Calculated properties

crystal	system	theory	remark	result
amorphous In-Ga-O with In:Ga = 1:1	O atom (bonded to 1 In and 2 Ga; 2.67 Å from the defect) at an O vacancy with one H 2.1 Å away (charge -1; as H on metal; the missing O was bonded to 2 In and 1 Ga; the metals nearest to the vacant site are Ga at 1.6 Å, In at 2.0 Å, In at 2.2 Å, In at 3.7 Å and Ga at 3.7 Å)	LAK on r²SCAN geometries	such values missed their lab check; a learned potential made the glass; it may ionize in a larger cell; metals trap two of the electrons, and in HSE06 such forms are almost never as stable as charge +1	quadrupole coupling C_Q of ¹⁷O 4.32 MHz
amorphous phase of In-Ga-Zn-O with 3:2:1 cation stoichiometry	O atom (bonded to 1 Ga and 2 Zn at 1.80 to 1.95 Å), defect-free, quenched sample 8	LAK on r²SCAN geometries	such values missed their lab check; a learned potential made the glass	quadrupole coupling C_Q of ¹⁷O 3.59 MHz
amorphous Ga-Zn oxide (Ga:Zn = 1:1)	O atom (bonded to 2 Ga and 2 Zn at 1.88 to 2.11 Å), defect-free, quenched sample 3	LAK on r²SCAN geometries	such values missed their lab check; a learned potential made the glass; the sign means little, as η is near 1	quadrupole coupling C_Q of ¹⁷O -2.30 MHz
amorphous In-Ga-Zn oxide (In:Ga:Zn = 1:4:1)	O atom (bonded to 3 Ga; 3.94 Å from the defect) at interstitial H (charge +1; as a hydroxyl; nearest metals Zn at 2.4 Å, Ga at 2.6 Å, In at 2.7 Å, Ga at 2.9 Å and Ga at 3.3 Å)	DFT-r2SCAN	such values missed their lab check; a learned potential made the glass	quadrupole coupling C_Q of ¹⁷O 4.87 MHz; field-gradient asymmetry η 0.21
amorphous Ga-Zn-O with Ga:Zn = 1:2	O atom (bonded to 1 Ga and 2 Zn; to 1 Ga and 3 Zn without the defect; 2.91 Å from the defect) at an O vacancy holding one H (charge -1; as H on metal; the missing O was bonded to 2 Ga and 1 Zn; nearest metals Zn at 1.8 Å, Ga at 1.9 Å, Ga at 2.1 Å, Zn at 2.7 Å and Ga at 3.4 Å)	LAK on r²SCAN geometries	such values missed their lab check; a learned potential made the glass; metals trap two of the electrons, and in HSE06 such forms are almost never as stable as charge +1; the sign means little, as η is near 1	quadrupole coupling C_Q of ¹⁷O -3.18 MHz
amorphous In-Ga-O with In:Ga = 2:1	O atom (bonded to 3 Ga; 2.50 Å from the defect) at an O vacancy holding one H (charge -1; as H on metal; the missing O was bonded to 2 In and 1 Ga; nearest metals Ga at 1.6 Å, In at 1.9 Å, In at 2.4 Å, In at 3.1 Å and Ga at 3.1 Å)	HSE06 on r²SCAN geometries	such values missed their lab check; a learned potential made the glass; metals trap two of the electrons, and in HSE06 such forms are almost never as stable as charge +1	quadrupole coupling C_Q of ¹⁷O 5.78 MHz
amorphous phase of In-Ga-Zn-O with 2:3:1 cation stoichiometry	O atom (bonded to 2 In and 1 Ga; 3.32 Å from the defect) at an O vacancy (charge 0; the missing O was bonded to 1 In, 1 Ga and 2 Zn; nearest metals Ga at 1.3 Å, Zn at 1.8 Å, Zn at 1.9 Å, In at 2.4 Å and In at 3.3 Å)	DFT-r2SCAN	such values missed their lab check; a learned potential made the glass	quadrupole coupling C_Q of ¹⁷O 5.70 MHz; field-gradient asymmetry η 0.64
amorphous phase of In-Ga-Zn-O with 3:1:1 cation stoichiometry	O atom (of a hydroxyl; neighbours Ga at 1.90 Å (which has 4 O), In at 2.25 Å (6 O); H at 0.979 Å; 0.98 Å from the defect) at interstitial H (charge -1; as a hydroxyl; nearest metals Ga at 2.5 Å, In at 2.6 Å, In at 2.6 Å, Ga at 2.6 Å and In at 3.1 Å)	LAK on r²SCAN geometries	such values missed their lab check; a learned potential made the glass; metals trap two of the electrons, and in HSE06 such forms are almost never as stable as charge +1	quadrupole coupling C_Q of ¹⁷O -6.25 MHz; field-gradient asymmetry η 0.45
amorphous Ga-Zn-O with Ga:Zn = 2:1	O atom (bonded to 3 Ga; 3.85 Å from the defect) at an O vacancy (charge +2; the missing O was bonded to 2 Ga and 1 Zn; nearest metals Zn at 1.7 Å, Ga at 2.2 Å, Ga at 2.6 Å, Ga at 3.1 Å and Zn at 3.1 Å)	DFT-r2SCAN	such values missed their lab check; a learned potential made the glass; includes a lasting rearrangement of the glass	quadrupole coupling C_Q of ¹⁷O 5.88 MHz; field-gradient asymmetry η 0.44
amorphous In-Ga-O with In:Ga = 1:5	O atom (bonded to 1 In and 2 Ga; 3.12 Å from the defect) at an O vacancy with one H 4.1 Å away (charge +1; as H on metal; the missing O was bonded to 3 Ga; the metals nearest to the vacant site are Ga at 2.2 Å, Ga at 2.6 Å, Ga at 2.9 Å, Ga at 3.1 Å and Ga at 3.1 Å)	HSE06 on r²SCAN geometries	such values missed their lab check; a learned potential made the glass	quadrupole coupling C_Q of ¹⁷O 6.19 MHz
amorphous phase of In-Ga-Zn-O with 2:1:2 cation stoichiometry	O atom (bonded to 1 In and 2 Ga; 3.82 Å from the defect) at interstitial H (charge +1; as a hydroxyl; nearest metals Ga at 2.5 Å, Ga at 2.5 Å, Zn at 2.6 Å, In at 2.7 Å and In at 2.7 Å)	LAK on r²SCAN geometries	such values missed their lab check; a learned potential made the glass; includes a lasting rearrangement of the glass	quadrupole coupling C_Q of ¹⁷O 4.88 MHz
amorphous phase of In-Ga-Zn-O with 1:2:1 cation stoichiometry	O atom (neighbours Ga at 1.79 Å (which has 3 O), Ga at 1.87 Å (4 O), Zn at 2.01 Å (4 O); 3.62 Å from the defect) at an O vacancy (charge +2; the missing O was bonded to 1 In, 1 Ga and 1 Zn; nearest metals In at 2.1 Å, Zn at 2.3 Å, Ga at 2.6 Å, Ga at 3.7 Å and Ga at 3.9 Å)	HSE06 on r²SCAN geometries	such values missed their lab check; a learned potential made the glass	quadrupole coupling C_Q of ¹⁷O 5.79 MHz; field-gradient asymmetry η 0.76